First-principles data

K2PbF6 in P-3m1 was studied in r2SCAN+rVV10, where its total magnetic moment per atom equals 0.00 μB per atom.
Within r2SCAN meta-GGA, Tl2Cu9Se6 in P21/m is found to have a total magnetic moment per atom of 0.00 μB per atom.
Within our DFT code (PBE), the Al Σ5(310) grain boundary co-doped with N and Ni is found to have a grain boundary formation energy of -0.067 J/m², a work of separation per unit area of 1.90 J/m² and a grain-boundary segregation energy E_seg of -0.446 eV per solute.
The (100) surface of La3PbO in Pm-3m was studied in r2SCAN meta-GGA, where its surface formation energy equals 0.79 J/m².
Within VASP (PBE), NV⁻ in 3C-SiC with cap Ge and side C at (−2, −2, 0)% strain is found to have a zero-field splitting parameter D of 1699 MHz, a rhombic zero-field splitting parameter E of 562 MHz, an a_iso(¹³C) at C1 of 45.9 MHz and a dipolar hf parameter b (¹³C, C1) of 29.7 MHz.
Within r2SCAN (on a learned potential's structures, which DFT didn't relax again where its forces were small, with any size correction from that potential's own relaxations), TmPaO4 in P4/mmm (ion: Cu, by: interstitial, directions: 1) is found to have a Cu interstitial migration energy Em of 1.95 eV.
Within r2SCAN meta-GGA, LaCu2Ge2 in I4/mmm is found to have a computed bandgap energy of 0.00 eV.
Within r2SCAN meta-GGA, Ca2YNbO6 in R3 is found to have a D_calc of 4.35 g/cm3, an energy relative to competing phases of 20 meV/atom and an E_coh per atom of 6.55 eV per atom.